Calculations on Co2O9RuSr3 [P1] with r²SCAN+U yield a Fermi-level DOS projected onto Sr 4d orbitals (per eV per Sr atom) of 0.062, a Fermi-level DOS projected onto Co 3d orbitals (per eV per Co atom) of 0.072, a Fermi-level DOS projected onto Ru 4d orbitals (per eV per Ru atom) of 2.07 and a Fermi-level DOS projected onto O 2p orbitals (per eV per O atom) of 0.37.